First-principles data

MnBrCl (space group C2/m) | r2SCAN+rVV10 | ρ$_{calc}$ 3.83 g/cm3 | signed distance to the hull of all other phases (positive above) 3 meV per atom | atomisation energy per atom 3.53 eV per atom
Pr4Zn2P2O5 (space group Cmce) | DFT (r2SCAN) | volume per atom 17.2 Å³/atom
BeSiAs$_2$ (space group Pmc2$_1$) | r2SCANh | volume per atom 18.8 Å³/atom
CsNaBC$_3$ (space group R$\bar{3}$m) | r2SCAN+rVV10 | net magnetic moment μ 0.00 Bohr magnetons per atom
HfO2: monoclinic HfO2 with 1 C and 2 N added, and 2 O removed, structure 1ce7e3 | PBEsol | energy difference ΔE with respect to the starting configuration -1.39 eV
Cs$_2$Ru$_3$Rh$_3$As$_5$(0 0 1) (space group Imm2), alternative slab cut | r2SCAN+rVV10 | specific surface energy 0.67 J m⁻²
terbium dialuminide (space group Fd$\bar{3}$m) | DFT (r2SCAN) | ρ$_{calc}$ 5.84 g/cm3 | signed distance to the hull of all other phases (positive above) -89 meV per atom | total density of states (TDOS) at E$_F$ 0.71 per eV per atom; vs experimental value: density = 5.807 g/cm³ (X-ray density)
TmNi4In (space group F-43m) | DFT (r2SCAN) | formation enthalpy -0.41 eV per atom
Si: silicon with 1 B, 1 P and 1 H added, and 1 Si removed, in charge state +1, structure 16a048 | PBEsol | energy difference ΔE with respect to the starting configuration -0.69 eV
titanium disulphide(0001) (space group P$\bar{3}$m1) | DFT (PBE) | specific surface energy 0.01 J m⁻²
Cu$_2$MgS$_2$ (space group P4$_1$2$_1$2) | DFT (r2SCAN) | volume per atom 20.5 Å³/atom
mercury(II) sulfate (space group I4$_1$/amd) | r2SCAN+rVV10 | formation enthalpy -1.12 eV per atom; vs experimental value: HgSO4 (Pmn21): formation enthalpy = -707.5 kJ/mol (298 K)